Simulation summary

Formula  Symmetry  System  Functional  Remark  Result
cadmium metastannate (CdSnO3)  R32  -1.5% equibiaxial strain in (11-20)  MACE-MPA-0+D3(BJ) (machine-learned potential)  -  volume per atom 12.9 Å³/atom
HfZrSe4  I-4m2  -  MACE-MPA-0 (machine-learned potential)  -  lowest ω_opt(Γ) (< 0 if imaginary) -46.54 cm-1
TiBiSc2O6  R32  -  DFT-r2SCAN  doubtful  electronic density of states near the Fermi level (within about 0.2 eV) 0.149 states/eV per atom; spin polarisation in the vicinity of the Fermi level 95.16 %
Ag3SbO3  I-43m  -  DFT-PBEsol  -  volume per atom 15.3 Å³/atom